First-principles data

1. PdPtAg7 [P-6, #174]: vdW-DF3-opt1 (remark: doubtful: it includes the strain energy of another functional's geometry) mixing energy relative to Pd2Ag7 and Pt2Ag7 in the P-62m structure -0.477 meV per atom